{"compound": "α-cristobalite SiO2(101) with 4.9 single silanols per nm²", "system": "band of the antisymmetric Si-O stretch of O bonded to La and two Si (one mode per cell) at the reacting site after the step La-O-H* + HfCl4 → La-O-HfCl3* + HCl (earlier: LaCp3 binds at O-H and loses Cp as CpH, then H2O replaces the grafted group's Cp with OH, releasing CpH (twice)), 1.6 nm² cell", "method": "rev-vdW-DF2", "remark": "the product may have lower forms", "average bond length for the stretching mode [Å]": 1.651}
{"compound": "β-Si3N4(0001) with NH2 and NH coverages of 6.0 and 6.0 nm⁻²", "system": "band of the symmetric N-H stretch of NH2 bonded to Si (one mode per cell) at the reacting site before the step N-HfCl3* + N2H4 → N-HfCl2(NHNH2)* + HCl (earlier: HfCl4 binds at N-H and loses Cl as HCl), lateral cell size 1.5 nm²", "method": "GGA-PBEsol", "average bond length for the stretching mode [Å]": 1.019}